First-principles data

magnesium tin nitride (MgSnN2) in I-42d; DFT (r2SCAN); C11 176 GPa; C12 106 GPa; C13 114 GPa; C33 183 GPa; C44 103 GPa; C66 95.3 GPa
Pd2Ni2Zr2HfAs4 in Pm; DFT (r2SCAN); C44 67.3 GPa; C55 56.9 GPa; C66 73.1 GPa; C15 0.2 GPa; C25 0.2 GPa; C35 -9.1 GPa
PbSb2O6-type strontium metaantimonate in P-31m; DFT (r2SCAN); C11 240 GPa; C12 111 GPa; C13 53.3 GPa; C33 107 GPa; C44 41.8 GPa; C15 15.5 GPa
CrCaP4O12 in C2/c; r²SCAN+U; C44 56.1 GPa; C55 20.9 GPa; C66 22.0 GPa; C15 -6.8 GPa; C25 -1.8 GPa; C35 -2.4 GPa
Rb2CuCr4O14·2H2O in P-1; DFT (r2SCAN); C24 -1.4 GPa; C25 -2.5 GPa; C26 6.9 GPa; C34 -1.0 GPa; C35 5.4 GPa; C36 5.6 GPa
Mg15Si in P-6m2; DFT (r2SCAN); C11 67.2 GPa; C12 35.8 GPa; C13 23.9 GPa; C33 78.4 GPa; C44 17.2 GPa
Ca2ScWO6 in C2/m; r²SCAN+U; C11 277 GPa; C12 90.2 GPa; C13 138 GPa; C22 276 GPa; C23 123 GPa; C33 268 GPa
Pd12AgB4 in Im-3; DFT (r2SCAN); C11 266 GPa; C12 109 GPa; C44 10.8 GPa
BaBS3 in P1; r²SCAN+rVV10; C44 18.7 GPa; C55 13.4 GPa; C66 6.6 GPa; C14 6.1 GPa; C15 1.4 GPa; C16 -1.5 GPa
PtCa2Ba in Cmcm; DFT (r2SCAN); C11 48.4 GPa; C12 18.3 GPa; C13 20.4 GPa; C22 23.8 GPa; C23 12.4 GPa; C33 38.4 GPa
In4Au3Ca2Si2 in Cmmm; DFT (r2SCAN); C11 89.5 GPa; C12 73.4 GPa; C13 50.5 GPa; C22 127 GPa; C23 57.6 GPa; C33 103 GPa
RuMgLa in Cmce; DFT (r2SCAN); C11 56.9 GPa; C12 44.1 GPa; C13 44.5 GPa; C22 133 GPa; C23 32.3 GPa; C33 67.5 GPa
Li2B6O9F2 in Cc; DFT (r2SCAN); C44 18.4 GPa; C55 19.6 GPa; C66 36.4 GPa; C15 11.7 GPa; C25 13.0 GPa; C35 22.8 GPa
CrSn2O5 in P-1; r²SCAN+U; C45 -4.3 GPa; C46 6.6 GPa; C56 14.3 GPa
MgHfNiRh in F-43m; DFT (r2SCAN); C11 162 GPa; C12 147 GPa; C44 71.7 GPa
CrNa4O4 in P-1; r²SCAN+U; C24 9.5 GPa; C25 -0.5 GPa; C26 2.8 GPa; C34 6.5 GPa; C35 -7.3 GPa; C36 1.2 GPa
Ir5WTi6 in Cmmm; DFT (r2SCAN); C11 358 GPa; C12 181 GPa; C13 196 GPa; C22 360 GPa; C23 194 GPa; C33 296 GPa
Al4Pd2LaCa in Amm2; DFT (r2SCAN); C11 121 GPa; C12 65.9 GPa; C13 41.2 GPa; C22 152 GPa; C23 49.9 GPa; C33 78.3 GPa
Sn3Ga3La2 in Pmmm; DFT (r2SCAN); C11 97.8 GPa; C12 41.6 GPa; C13 39.5 GPa; C22 94.0 GPa; C23 51.9 GPa; C33 78.0 GPa
CuMgGe2O6 in C2/c; DFT (r2SCAN); C46 33.5 GPa
Sn(NH2)2F2 in C2/m; r²SCAN+rVV10; C46 1.7 GPa
Fe8O9 in P-1; r²SCAN+U; C44 68.8 GPa; C55 69.8 GPa; C66 63.0 GPa; C14 -3.7 GPa; C15 5.4 GPa; C16 0.9 GPa
Ba3InAlSi2 in Imm2; DFT (r2SCAN); C11 88.7 GPa; C12 15.2 GPa; C13 19.3 GPa; C22 63.1 GPa; C23 22.9 GPa; C33 65.0 GPa
Al3Nb12Ti in Pmmm; DFT (r2SCAN); C11 267 GPa; C12 121 GPa; C13 114 GPa; C22 252 GPa; C23 120 GPa; C33 267 GPa